First-principles data

r2SCAN+rVV10 run on La-doped antipolar orthorhombic Pbca Hf₀.₂₅Zr₀.₇₅O₂ with 6.25% La on the cation sites and 1.56% charge-compensating O vacancies on the O sites, fully relaxed, single Zr₂₃Hf₇La₂O₆₃ SQS (remark: not checked against measurements) finished: shortest edge of the pseudocubic cell = 5.051 Å, middle edge of the pseudocubic cell = 5.120 Å, longest edge of the pseudocubic cell = 5.279 Å
r²SCAN run on cerium-doped ZrO₂, antipolar orthorhombic phase (Pbca), dopant concentration 6.25% of cation sites, in-plane lattice fixed to the polar phase's (001) plane at +3% biaxial strain, most stable orientation of this phase, one Zr₃₀Ce₂O₆₄ special quasirandom structure (remark: not checked against measurements) finished: shortest edge of the pseudocubic cell = 4.947 Å, middle edge of the pseudocubic cell = 5.251 Å, longest edge of the pseudocubic cell = 5.464 Å
r²SCAN run on antipolar orthorhombic (Pbca) HfO2 with Y on 12.5% of the cation sites and Mo on 6.25% of the cation sites, stress-free, one quasi-random Hf26Y4Mo2O64 cell (remark: not checked against measurements) finished: shortest edge of the pseudocubic cell = 5.045 Å, middle edge of the pseudocubic cell = 5.094 Å, longest edge of the pseudocubic cell = 5.257 Å
LDA run on Sc-doped antipolar orthorhombic Pbca HfO₂ with 12.5% Sc on the cation sites and 3.12% charge-compensating O vacancies on the O sites, in-plane lattice fixed to the polar phase's (001) plane at +2% biaxial strain, most stable orientation of this phase, one Hf₂₈Sc₄O₆₂ special quasirandom structure (remark: not checked against measurements) finished: shortest edge of the pseudocubic cell = 4.887 Å, middle edge of the pseudocubic cell = 5.086 Å, longest edge of the pseudocubic cell = 5.257 Å
PBEsol run on Y,P co-doped antipolar orthorhombic Pbca Hf₀.₅Zr₀.₅O₂ with 6.25% Y and 6.25% P on the cation sites, fully relaxed, single Hf₁₄Zr₁₄Y₂P₂O₆₄ SQS (remark: not checked against measurements) finished: shortest edge of the pseudocubic cell = 5.062 Å, middle edge of the pseudocubic cell = 5.089 Å, longest edge of the pseudocubic cell = 5.227 Å
LDA run on Eu-doped antipolar orthorhombic Pbca ZrO₂ with 12.5% Eu on the cation sites and 3.12% charge-compensating O vacancies on the O sites, fully relaxed, single Zr₂₈Eu₄O₆₂ SQS (remark: not checked against measurements) finished: shortest edge of the pseudocubic cell = 5.066 Å, middle edge of the pseudocubic cell = 5.106 Å, longest edge of the pseudocubic cell = 5.185 Å
r2SCAN+rVV10 run on titanium-doped o-Hf₀.₅Zr₀.₅O₂ (Pbcn), dopant content 12.5% of cation sites, in-plane lattice fixed to the polar phase's (001) plane at -2% biaxial strain, most stable orientation of this phase, one Hf₁₄Zr₁₄Ti₄O₆₄ special quasirandom structure (remark: not checked against measurements) finished: shortest edge of the pseudocubic cell = 4.896 Å, middle edge of the pseudocubic cell = 5.131 Å, longest edge of the pseudocubic cell = 5.656 Å
r2SCAN+rVV10 run on polar orthorhombic (Pca21) HfO₂ with Al on 6.25% of the cation sites and Nb on 6.25% of the cation sites, in-plane lattice fixed to the polar phase's (001) plane at 0% biaxial strain, most stable orientation of this phase, one Hf₂₈Al₂Nb₂O₆₄ special quasirandom structure (remark: not checked against measurements) finished: shortest edge of the pseudocubic cell = 4.979 Å, middle edge of the pseudocubic cell = 5.022 Å, longest edge of the pseudocubic cell = 5.235 Å